DFT results

Within ωB97M-V/SMD//B3LYP-D4, the first transition state in the aqueous cleavage of the Ga-P bond of Ga(OH)2(H2O)-PH2 (a cluster model of GaP) by acid hydrolysis with H3O⁺ (no further explicit waters, etchant at 1 mol/L, hydrolysis; at this point: 2 H transfers) is found to have a Wiberg bond index (WBI) for the Ga-P bond to the departing group of 0.82, a partial charge on the central Ga from IAO population analysis of 1.21 e and an IAO charge on the leaving P of 0.01 e. the second transition state in the aqueous cleavage of the Ga-P bond of Ga(OH)2(H2O)-PH2 (a cluster model of GaP) by water (2 further explicit waters, in pure water, hydrolysis; at this point: Ga-P breaks) was studied in ωB97M-V/SMD//B3LYP-D4, where its Wiberg bond index (WBI) for the Ga-P bond to the departing group equals 0.26, its partial charge on the central Ga from IAO population analysis equals 1.28 e and its IAO charge on the leaving P equals 0.15 e. Within ωB97M-V/SMD//B3LYP-D4, Ga(OH)₂(H₂O)-PH₂ (GaP cluster model) + H2O at TS1 of aqueous Ga-P bond cleavage (4 further explicit waters, in pure water, hydrolysis; at this point: 2 H transfers) is found to have a Wiberg bond index (WBI) for the Ga-P bond to the departing group of 0.75, a partial charge on the central Ga from IAO population analysis of 1.17 e and an IAO charge on the leaving P of 0.01 e. Within ωB97M-V/SMD//B3LYP-D4, intermediate IM2 in the Ga-P bond-breaking reaction of HF₂⁻(aq) with the GaP model cluster Ga(OH)₂(H₂O)-PH₂ (3 further explicit waters, etchant at 1 mol/L, a path on which the metal first binds the new group; at this point: with the bond whole and a new group other than water on the metal) is found to have a Wiberg bond index (WBI) for the Ga-P bond to the departing group of 0.42, a partial charge on the central Ga from IAO population analysis of 1.25 e, an IAO charge on the leaving P of 0.22 e and a WBI of the newly formed Ga–F bond of 0.54. the third transition state in the aqueous cleavage of the Ga-P bond of Ga(OH)2(H2O)-PH2 (a cluster model of GaP) by HF (4 further explicit waters, etchant at 1 mol/L, a path on which the metal first binds the new group; at this point: Ga-P breaks) was studied in ωB97M-V/SMD//B3LYP-D4, where its Wiberg bond index (WBI) for the Ga-P bond to the departing group equals 0.24, its partial charge on the central Ga from IAO population analysis equals 1.33 e and its IAO charge on the leaving P equals 0.14 e. Within ωB97M-V/SMD//B3LYP-D4, the second transition state in the aqueous oxidation of the Ga-P bond of GaCl2(H2O)-PH2 (a cluster model of GaP) by Br2 (3 further explicit waters, etchant at 1 mol/L, multistep oxidation; at this point: Ga-P breaks) is found to have a Wiberg bond index (WBI) for the Ga-P bond to the departing group of 0.23, a partial charge on the central Ga from IAO population analysis of 1.01 e and an IAO charge on the leaving P of 0.33 e. the first intermediate on the reaction profile for Ga-P bond breaking in water with HF as the etchant (GaP represented by the GaCl₂(H₂O)-PH₂ cluster) (3 further explicit waters, etchant at 1 mol/L, a path on which the metal first binds the new group; at this point: with the bond whole and a new group other than water on the metal) was studied in ωB97M-V/SMD//B3LYP-D4, where its Wiberg bond index (WBI) for the Ga-P bond to the departing group equals 0.92, its partial charge on the central Ga from IAO population analysis equals 0.83 e, its IAO charge on the leaving P equals -0.20 e and its WBI of the newly formed Ga–F bond equals 0.47. the first transition state in the aqueous cleavage of the Ga-P bond of GaCl2(H2O)-PH2 (a cluster model of GaP) by acid hydrolysis with H3O⁺ (3 further explicit waters, etchant at 1 mol/L, hydrolysis; at this point: H transfer) was studied in ωB97M-V/SMD//B3LYP-D4, where its Wiberg bond index (WBI) for the Ga-P bond to the departing group equals 0.81, its partial charge on the central Ga from IAO population analysis equals 0.85 e and its IAO charge on the leaving P equals 0.07 e. the second intermediate in the aqueous cleavage of the Ga-P bond of Ga(OH)2(H2O)-PH2 (a cluster model of GaP) by HCl (3 further explicit waters, etchant at 1 mol/L, its parts already together, a path on which the metal first binds the new group; at this point: with the bond whole and a new group other than water on the metal) was studied in ωB97M-V/SMD//B3LYP-D4, where its Wiberg bond index (WBI) for the Ga-P bond to the departing group equals 0.46, its partial charge on the central Ga from IAO population analysis equals 1.06 e, its IAO charge on the leaving P equals 0.24 e and its WBI of the newly formed Ga–Cl bond equals 0.78.